DFT results

SiCl4 on ZrSi2(021) (axes c < a < b), Si termination by optB88-vdW//rev-vdW-DF2 (remark: the same calculation in rev-vdW-DF2 missed its lab check on binding energies) -> harmonic free energy of adsorption at 10 Pa (200 °C) 0.70 eV, harmonic free energy of adsorption at 10 Pa (300 °C) 0.93 eV, harmonic free energy of adsorption at 10 Pa (400 °C) 1.15 eV
cyclo-CH2CH2CH2CH2CH2CH2_ads at the Ir(100) surface by r2SCAN+rVV10//rev-vdW-DF2 (remark: the same calculation in rev-vdW-DF2 missed its lab check on binding energies) -> harmonic free energy of adsorption at 10 Pa (200 °C) 0.14 eV, harmonic free energy of adsorption at 10 Pa (300 °C) 0.37 eV, harmonic free energy of adsorption at 10 Pa (400 °C) 0.60 eV
H2O on the Al-terminated (100) surface of NiAl by RPBE//rev-vdW-DF2 (remark: the same calculation in rev-vdW-DF2 missed its lab check on binding energies) -> harmonic free energy of adsorption at 10 Pa (200 °C) 0.59 eV, harmonic free energy of adsorption at 10 Pa (300 °C) 0.80 eV, harmonic free energy of adsorption at 10 Pa (400 °C) 1.02 eV
Al(CH3)2Cl/Rh(100) adsorption system by RPBE//rev-vdW-DF2 (remark: the same calculation in rev-vdW-DF2 missed its lab check on binding energies; some starts fell apart, so it may be short-lived) -> harmonic free energy of adsorption at 10 Pa (200 °C) 0.57 eV, harmonic free energy of adsorption at 10 Pa (300 °C) 0.85 eV, harmonic free energy of adsorption at 10 Pa (400 °C) 1.13 eV